First-principles data

| crystal | space group | case | functional | remark | result |
|---|---|---|---|---|---|
| anatase (TiO2) | - | H–Al complex (H_i–Al_Ti), charge +1, spin 1/2, about Cs symmetry, nucleus: Ti with 6 O at 1.87 to 2.35 Å, 2.35 Å from the atom with the most spin | r2SCAN on HSE06 geometries | a lower, rearranged state exists; in a test radical the isotropic part was over 25% off the all-electron value | ⁴⁷Ti Fermi contact term a_iso 1.87 MHz; ⁴⁷Ti anisotropic hyperfine coupling b (A∥ = a + 2b) -0.06 MHz |
| monoclinic ZrO2 | P21/c | Ca on Zr's site next to Ti on Zr's site, charge -1, spin 1/2, about C1 symmetry, nucleus: Ti with 6 O at 1.84 to 2.15 Å, part of the defect, 2.83 Å from the atom with the most spin | DD-PBE0 on HSE06 geometries | transition-metal guests' couplings missed their lab check; this charge is never the stable one | ⁴⁷Ti Fermi contact term a_iso 2.02 MHz; ⁴⁷Ti anisotropic hyperfine coupling b (A∥ = a + 2b) -0.13 MHz |
| tetragonal SrTiO3 | I4/mcm, tetragonal | Co-on-Ti substitution, charge -2, spin 3/2, about Ci symmetry, nucleus: Ti with 6 O at 1.81 to 2.05 Å, 3.86 Å from the atom with the most spin, mean of 4 alike | DD-PBE0 on HSE06 geometries | hardly checked against measurements for such a metal; some of the distortion may be the host's own | ⁴⁷Ti Fermi contact term a_iso -1.25 MHz; ⁴⁷Ti anisotropic hyperfine coupling b (A∥ = a + 2b) -0.22 MHz |
| AlN | - | Ti–O complex (Ti_Al–O_N), charge 0, spin 1, about Cs symmetry, nucleus: Ti with 3 N at 2.06 to 2.14 Å and 1 O at 2.16 Å, part of the defect and with the most spin | DD-PBE0 on HSE06 geometries | transition-metal guests' couplings missed their lab check; much of the isotropic part may be the PAW potential's error; the orbital term is left out, and may be large | ⁴⁷Ti Fermi contact term a_iso 32.7 MHz |
| HfZrO4 | Pc, monoclinic | Ti–Al complex (Ti_Hf–Al_Hf), polar orthorhombic phase, Hf and Zr in alternate (001) planes, charge -2, spin 1/2, about C1 symmetry, nucleus: Ti with 6 O at 1.98 to 2.19 Å, part of the defect and with the most spin | PBEsol on HSE06 geometries | transition-metal guests' couplings missed their lab check; much of the isotropic part may be the PAW potential's error; the orbital term is left out, and may be large | ⁴⁷Ti Fermi contact term a_iso 30.0 MHz |
| baddeleyite-type HfO2 | - | Ti–S complex (Ti_Hf–S_O), charge -1, spin 1/2, on the O site with 3 Hf at a mean 2.08 Å, about C1 symmetry, nucleus: Ti with 5 O at 1.91 to 2.20 Å and 1 S at 2.31 Å, part of the defect and with the most spin | DFT-HSE06 | transition-metal guests' couplings missed their lab check; much of the isotropic part may be the PAW potential's error; the orbital term is left out, and may be large | ⁴⁷Ti Fermi contact term a_iso 34.9 MHz |